Calculated properties

We ran r2SCAN-D4//ωB97X-D3(BJ) on the gas-phase dissociative ionization e⁻ + Zr(OMe)4(NCMe) → Zr(OMe)3(NCMe)⁺ + OCH3 + 2 e⁻ (NCMe: acetonitrile) (remark: not checked against measurements) and found that its thermodynamic threshold (T = 0 K) is 8.55 eV.
We ran PBEsol on HSE06 geometries on the Ti_{Al}–Hᵢ complex in 2H-aluminium nitride (charge -1, spin 1/2, about Cs symmetry, nucleus: Al with 4 N at 1.85 to 1.91 Å, 3.25 Å from the atom with the most spin, mean of 2 alike) and found that its ²⁷Al quadrupolar coupling constant is -3.21 MHz and its Voronoi spin population of the atom is 0.005 electrons.
When gaseous WF6(thf) (name: hexafluoro(tetrahydrofuran)tungsten) is calculated with binary-encounter-Bethe (BEB) theory on G0W0 levels//ωB97X-D3(BJ) (remark: not checked against measurements), the electron-impact ionisation rate coefficient for Maxwellian electrons at kT = 2 eV is 1.3e-16 m³/s, the electron-impact ionisation rate coefficient for Maxwellian electrons at kT = 3 eV is 1.7e-15 m³/s, the electron-impact ionisation rate coefficient for Maxwellian electrons at kT = 5 eV is 1.6e-14 m³/s and the electron-impact ionisation rate coefficient for Maxwellian electrons at kT = 10 eV is 1.1e-13 m³/s.
We ran r2SCAN meta-GGA on Co_i in amorphous Sc₂O₃ (cell average, taking the minimum-energy configuration from each cell) (remark: not checked against measurements; a learned potential made the glass) and found that its (3+/2+) defect level above the top of the valence band is 1.34 eV, its (2+/+) defect level above the top of the valence band is 2.40 eV, its (+/0) defect level above the top of the valence band is 3.34 eV and its (0/-) defect level above the top of the valence band is 3.86 eV.
When a Pt_{Si} center in 4H-carborundum (4H polytype, charge +1, spin 1/2, on the hexagonal site of Si, about Cs symmetry, nucleus: Si with 4 C at 1.87 to 1.88 Å, 3.14 Å from the atom with the most spin, mean of 2 alike) is calculated with PBEsol on HSE06 geometries, the Voronoi spin population of the atom is 0.023 electrons.
When the reaction O-H* + GaMe2Cl → O-GaMeCl* + CH4 (first ligand exchange) on hydroxylated β-Ga2O3(010), with 5.8 terminal OH and 5.8 bridging OH per nm² (1.37 nm² cell) is calculated with transition-state theory on RPBE//r2SCAN+rVV10 (remark: r2SCAN+rVV10 missed its lab check on barriers; a lower path may exist), the lg(r/s⁻¹) per free surface site, gas → TS, 1 Torr, 200 °C is -13.5, the lg(r/s⁻¹) per free surface site, gas → TS, 1 Torr, 300 °C is -11.3, the lg(r/s⁻¹) per free surface site, gas → TS, 1 Torr, 400 °C is -9.7, the log10(k/s⁻¹) from the adsorbed state at 100 °C is -5.7, the log10(k/s⁻¹) from the adsorbed state at 200 °C is -1.8 and the log10(k/s⁻¹) from the adsorbed state at 300 °C is 0.7.
We ran rev-vdW-DF2 on the band of the C-H stretch of CH3 bonded to N (the 3rd highest in wavenumber of 3 such; one mode per cell) at the reacting site after the step SiMe3* → SiMe2* + Me* (earlier: SiMe3(NMe2) dissociates at its bond to NMe2) on bare ruthenium (0001) substrate (supercell cross-section 1.0 nm²) (remark: not checked against measurements; the product may have lower forms) and found that its IR intensity per cell with the field normal to the surface is 3.0 km/mol.
When the Cl_{O}–Mg_{Zr} complex in baddeleyite (zirconium oxide) (charge +3, on the O site with 3 Zr at 2.05 to 2.16 Å, atom: Cl with 2 O at 1.64 to 1.65 Å, 1 Mg at 2.44 Å and 4 Zr at 2.82 to 3.16 Å, part of the defect) is calculated with r2SCAN meta-GGA, the ground-state Bader charge of Cl is 0.84 e.
We ran ωB97M-V/C-PCM//B3LYP-D4 on the aqueous cleavage of the Si-N bond of SiF3-N(CH3)2 (a cluster model of SiCN) by HF (3 further explicit waters, etchant at 1 mol/L, an alternative to the lowest path found, associative path) (remark: this method missed its lab check; rough, as a constrained structure stands in for a saddle; ωB97M-V's Si-N barriers are far below those from measured etch rates) and found that its largest free energy barrier at 25 °C measured from the reactants or any preceding minimum is 58.7 kJ mol⁻¹.
When InAs (F-43m) with Sn replacing 3.12% of the As atoms (5.6×10²⁰ cm⁻³) (periodic dopant array, charge state q = 0, cell fixed to the undoped r2SCAN+rVV10 lattice, no SOC) is calculated with LAK on r2SCAN geometries (remark: the same calculation in HSE06 missed its lab check), the optical band gap widening of the undoped host with the same number of holes in the rigid-band model is 0.353 eV, the hole optical mass from rigid-band filling of the pure host to the same carrier concentration is 0.490 m0 and the unscreened plasma frequency ħω_p (rigid-band model of the undoped host, same hole density) is 1.25 eV.
We ran LDA on r2SCAN+rVV10 geometries on a shorted metal-ferroelectric-metal structure of Pca2_1 Hf₀.₅Zr₀.₅O₂(001) with Ti-terminated TiN(111) as top and bottom electrodes (8 cation planes thick, ordered alloy, at -1% biaxial strain, rock-salt TiN strained to fit the film, abrupt single-domain model, polarization counted from cubic fluorite) (remark: the same calculation in r2SCAN+rVV10 missed its lab check; includes any change in the interface's bonding) and found that its electron barrier with polarization pointing away from the electrode minus that with it pointing toward the electrode is -0.05 eV.
We ran r2SCAN+rVV10 on the reaction O-Fe(C5H5)* + H2 → O-FeH* + CpH (co-reactant's ligand exchange; following O-H* + FeCp2 → O-Fe(C5H5)* + CpH; the grafted Fe is bonded to one O and one OH of the surface) on OH-terminated α-cristobalite SiO₂(101), 4.9 single SiOH/nm² (periodic surface cell, 1.63 nm²) (remark: this method missed its lab check on barriers) and found that its Ea (relative to the adsorbed state) is 1.08 eV, its TS energy vs. separated reactants is 1.02 eV, its reverse activation barrier measured from the adsorbed final state is 0.79 eV and its energetic span of the reaction path, desorption included (largest rise from any state to a later one) is 1.38 eV.
We ran r2SCAN+rVV10 on one Ne atom in TiSi₂O₆ in the amorphous state (at one cell's bottleneck, in a ring of 3 Ti, 3 Si and 6 O atoms, centred 2.17 Å from the nearest atom of the undisturbed glass, closest contact Ne to O 2.45 Å) (remark: a learned potential made the glass) and found that its hop length is 6.2 angstrom, its largest shift in position of a glass atom from before to after the hop is 0.0 angstrom, its migration energy Em for that individual jump from its shallower side, computed with coarser settings is 0.58 eV and its single-hop migration barrier from the deeper site (coarser settings) is 0.58 eV.
When vacancy-mediated migration of Ta in divanadium nitride (space group P3̄1m) (occupying the V lattice site, associated with a missing V atom) is calculated with r2SCAN meta-GGA (remark: this method missed its lab check), the extrinsic diffusion activation energy (fixed vacancy concentration) is 2.56 eV.
When the reaction of TaH₂I₃ with H₂ to form TaH₃I₂ and HI in the gas phase is calculated with transition-state theory with Eckart tunneling on ωB97M-V//ωB97X-D3(BJ) (remark: this method missed its lab check on rates), the log10(k∞/cm³ molecule⁻¹ s⁻¹) at 100 °C is -29.8, the log10(k∞/cm³ molecule⁻¹ s⁻¹) at 200 °C is -25.9, the log10(k∞/cm³ molecule⁻¹ s⁻¹) at 300 °C is -23.3 and the log10(k∞/cm³ molecule⁻¹ s⁻¹) at 400 °C is -21.5.
We ran r2SCAN ΔSCF on r2SCAN+rVV10 geometries on a Ta atom (in C12H29N3Ta; bonded to 3 N, and to 2 O of the surface) of the adsorbed product of the step O-H* + Ta(NtBu)(NEt2)3 → O-Ta(NtBu)(NEt2)2* + HNEt2 on hydroxylated monoclinic HfO₂(1̄11) surface (2.3 terminal OH/nm², 2.3 bridging OH/nm²) (coverage 0.76 × 10¹⁴ cm⁻²) (remark: not checked against measurements; the product may have lower forms; less sure for a transition metal in a compound) and found that its core-level Ta 4f7/2 binding-energy shift (relative to Ta bonded to 4 N in gaseous Ta(NtBu)(NEt2)3) is 1.19 eV, its initial-state part of the Ta 4f7/2 shift (relative to Ta bonded to 4 N in gaseous Ta(NtBu)(NEt2)3) is 2.16 eV and its final-state (screening) part of the Ta 4f7/2 shift (relative to Ta bonded to 4 N in gaseous Ta(NtBu)(NEt2)3) is -0.97 eV.
We ran r2SCAN meta-GGA on vacancy-mediated migration of Re in titanium disilicide (space group Cmcm) (replacing titanium, paired with a titanium vacancy, with a < c < b) (remark: not checked against measurements) and found that its solute–vacancy binding energy (positive = attractive) is 0.37 eV.
We ran HSE06-D3(BJ)//r2SCAN+rVV10 on the reaction Sn* + 4 F* + 3 HCOOH(g) → Sn vacancy + SnF(HCOO)3(g) + 3 HF(g) at a top Sn atom (originally bonded to 6 F) on (001) facet of SnF₄ (1.65 nm^2 surface supercell) (remark: r2SCAN+rVV10 missed its lab check on which materials etch) and found that its energy of the overall reaction per atom removed is 3.62 eV.
We ran rev-vdW-DF2 on the band of the wag of NH2 bonded to Hf and Si (one mode per cell) at the reacting site after the step N-Hf(NH2)(NEtMe)2* + NH3 → N-Hf(NH2)2(NEtMe)* + HNEtMe (earlier: Hf(NEtMe)4 binds at N-H and loses NEtMe as HNEtMe, then NH3 replaces the grafted group's NEtMe with NH2, releasing HNEtMe) on β-Si3N4(0001) with 6.0 NH2 and 6.0 NH per nm² (1.5 nm² cell) (remark: such values missed their lab check in r2SCAN+rVV10; the product may have lower forms) and found that its ω_harm is 809 cm⁻¹.
When a Zn atom (bonded to 4 O; 3.14 Å from the defect) at interstitial H (charge -1; as a hydroxyl; nearest metals Zn at 2.4 Å, Zn at 2.5 Å, Zn at 2.6 Å, Zn at 2.6 Å and Zn at 2.8 Å) in amorphous Ga-Zn-O with Ga:Zn = 1:5 is calculated with LAK on r2SCAN geometries (remark: such values missed their lab check; a learned potential made the glass; it may ionize in a larger cell; metals trap two of the electrons, and in HSE06 such forms are almost never as stable as charge +1; includes a lasting rearrangement of the glass; the sign means little, as η is near 1), the electric quadrupole interaction constant C_Q(⁶⁷Zn) is 15.6 MHz.
When grain boundary diffusion of Pt along the Σ5 (210)[001] symmetric tilt grain boundary in fcc Rh is calculated with RPBE (remark: the same calculation in r2SCAN missed its lab check), the energy of Pt in the substitutional position above its ground-state configuration there is 0.00 eV, the relative energy of the substitutional Pt–vacancy pair on Rh sites, referenced to the most stable Pt state there is 1.03 eV and the energy difference between the Pt interstitial or interstitialcy and the most stable state of Pt there is 1.10 eV.
When the etch step (*Ge)2(*GeH)GeF + HF(g) → (*Ge)2GeF2 + *GeH2 (HF breaking the Ge-Ge dimer bond) on Ge(100)-(2×1), with one H on each dimer atom (1.28 nm² cell) is calculated with HSE06-D3(BJ)//r2SCAN+rVV10 (remark: not checked against measurements), the initial-state adsorption energy Ead (negative for binding) is -0.49 eV.
When the Hf_{Al}–Vac_{Al} complex in corundum (aluminium oxide) (charge -3, spin 1/2, about C1 symmetry, nucleus: Al with 6 O at 1.85 to 2.01 Å, 3.62 Å from the atom with the most spin) is calculated with r2SCAN on HSE06 geometries, the ²⁷Al quadrupolar coupling constant is -5.59 MHz and the Voronoi spin population of the atom is 0.006 electrons.
We ran RPBE//r2SCAN+rVV10 on the reaction Ni(tfac)* → Ni(tfac)(g) (tfac = trifluoroacetylacetonate) at the added Ni atom (originally bonded to 3 Ni) on Ni(111) + adatom (1.30 nm^2 surface supercell) (remark: not checked against measurements) and found that its energy cost of releasing the etch product from the surface into the gas phase is 0.66 eV.
When halite-structured AlN with a cation-site Zn occupancy of 4.17% and an anion-site O occupancy of 4.17% (unstressed, disorder represented by a single Al₄₆Zn₂N₄₆O₂ quasirandom cell) is calculated with HSE06 on r2SCAN+rVV10 geometries (remark: the same calculation in r2SCAN+rVV10 missed its lab check), the energy difference from the wurtzite phase, E − E_wurtzite is 309.6 meV per formula unit.
When the gas-phase ion-pair formation e⁻ + W(CO)5(SMe2) → W(CO)5⁻ + Me2S⁺ + e⁻ is calculated with ωB97M-V//ωB97X-D3(BJ) (remark: not checked against measurements), the thermodynamic threshold (T = 0 K) is 8.08 eV.
We ran HSE06 hybrid DFT on an O atom (bonded to 3 Al at 1.77 to 1.83 Å; 3.6 Å from the defect's centre; 1.0 Å into the amorphous Al2O3 from the interface) at interstitial H (charge -1; 1.1 Å into the amorphous Al2O3 from the interface) in a stack of amorphous Al₂O₃ on the (2̄01) surface of β-Ga₂O₃ (remark: one small model of the interface; the glass has partly ordered) and found that its ground-state O partial charge from intrinsic atomic orbitals is -0.91 e.
When the gas-phase dissociative ionization e⁻ + Zr(OMe)4(SMe2) → Zr(OMe)3(SMe2)⁺ + OCH3 + 2 e⁻ is calculated with r2SCAN-D4//ωB97X-D3(BJ) (remark: not checked against measurements), the thermodynamic threshold (T = 0 K) is 8.94 eV.
When the gas-phase protolysis MoHCp(CO)3 + HI → MoCpI(CO)3 + H2 is calculated with PW6B95-D3(BJ) on a saddle from the learned potential OrbMol-v2 (remark: not checked against measurements; DFT didn't confirm this saddle), the saddle-point electronic energy on the singlet PES relative to the reactant asymptote is 109.4 kJ mol⁻¹.
We ran r2SCAN meta-GGA on a vacancy of Al in rhombohedral LaAlO3 (space group R-3c) (net spin 1 μB at charge 0 and 0 μB at charge -1) (remark: the same atoms are lower as another defect; one charge is never the lowest (negative U); the spin is unsure; from an extrapolated curve; such barriers missed their lab check, and real ones can be far lower) and found that its Marcus barrier for conduction-band electron capture by the 0 charge state is 1.70 eV, its classical h⁺ capture barrier (CCD curve crossing, q_initial = -1) is 0.07 eV and its non-radiative hole-capture barrier by Marcus theory, starting from charge state -1 is 0.10 eV.
We ran optB86b-vdW on a bilayer of PtSSe (S-Pt-Se from the bottom) in AbC CaB stacking (stacking notation starts at the bottom, capitals mark anions) (remark: not checked against measurements; sensitive to the choice of valence shells) and found that its energy difference ΔE from the AbC AbC configuration is 132.80 meV per unit cell and its van der Waals gap (distance between facing atomic planes) is 3.641 angstrom.
When an O atom (bonded to 3 Ga; 3.12 Å from the defect) at an O vacancy (charge 0; the missing O was bonded to 3 Ga; nearest metals Ga at 1.4 Å, Ga at 1.8 Å, Ga at 2.2 Å, Ga at 3.4 Å and Ga at 3.4 Å) in amorphous In-Ga-O with In:Ga = 1:5 is calculated with LAK on r2SCAN geometries (remark: such values missed their lab check; a learned potential made the glass), the C_Q (e²qQ/h) of ¹⁷O is 4.59 MHz.